- cubic Cu1 Ga5 O8 (space group F4̄3m), Zn at an interstitial site: r2SCAN meta-GGA change in total magnetization of the cell upon insertion of one Zn atom 0.00 Bohr magnetons
- orthorhombic Ni₃B (trinickel boride) (space group Pnma), Zn at an interstitial site: r2SCAN meta-GGA change in total magnetization of the cell upon insertion of one Zn atom 0.00 Bohr magnetons
- triclinic S1 Ta6 (space group P1̄), Zn at an interstitial site: r2SCAN meta-GGA change in total magnetization of the cell upon insertion of one Zn atom 0.00 Bohr magnetons